Calculated properties

| formula | space group | case | method | result |
|---|---|---|---|---|
| SnSi2Ge3 | P3m1 | - | HSE06 | calculated energy band gap 0.0 eV |
| C1 Hf1 N3 Nb3 | Amm2 | - | PBEsol | heat of formation -1.2 eV/atom |
| N2 O3 Ti3 | Cmcm | - | MACE-MPA-0 (machine-learned potential) | volume 12 Å3/atom |
| Al1 In1 O3 | R3m | at p = 6 GPa | LDA | calculated Eg (direct) 2.872 eV |
| Bi1 Cd4 P2 Rb1 | R-3m | - | PBEsol | incompressibility 37 GPa |
| Mo1 Nb1 Pt4 | Pmmm | - | HSE06 | heat of formation -0.6 eV/atom |
| Br2 Ca1 Zn1 | R-3m | same cell size and shape as CaHgBr2 | LDA | average electronic part of the relative permittivity 3.611; isotropically averaged refractive index n(λ → ∞) 1.900; linear birefringence (e-ray index minus o-ray index) -0.093 |
| B2 Ga1 P3 | P3m1 | at p = 8 GPa | LAK | volume 14 Å3/atom |